According to PET-OMat-S (machine-learned potential), trigonal Co9Ag7 intermetallic (#156) has a shear modulus (Hill average) of 40.37 GPa, a Young's modulus (Hill average) of 109.5 GPa, an elastic constant C11 of 204.7 GPa, an elastic constant C12 of 114.6 GPa, an elastic constant C13 of 78.50 GPa and an elastic constant C33 of 197.9 GPa.
According to rev-vdW-DF2, monoclinic ordered In0.5Ga0.5S0.25Se0.75 (#6) has a shear modulus (Hill average) of 16.05 GPa, a Young's modulus (Hill average) of 40.28 GPa and a Poisson's ratio (Hill average) of 0.255.